Computed values

MgCdSn₂P₄ [I-4] by PBEsol, with HSE06's band energies → product of the hole mobility and the 3/2 power of the relative DOS effective mass 90 cm²/Vs, μh ⊥ c (tetragonal, trigonal or hexagonal) 150 cm²/Vs
Cs3Ag3As2 [R-3m] by PBEsol, with HSE06's band energies → product of the hole mobility and the 3/2 power of the relative DOS effective mass 44 cm²/Vs, μh ⊥ c (tetragonal, trigonal or hexagonal) 5 cm²/Vs
CdZnGe₂P₄ [I-4] by PBEsol, with HSE06's band energies → product of the hole mobility and the 3/2 power of the relative DOS effective mass 140 cm²/Vs, μh ⊥ c (tetragonal, trigonal or hexagonal) 270 cm²/Vs
Cd₃In₂S₆ [R3] by PBEsol, with HSE06's band energies → product of the hole mobility and the 3/2 power of the relative DOS effective mass 39 cm²/Vs, μh ⊥ c (tetragonal, trigonal or hexagonal) 6 cm²/Vs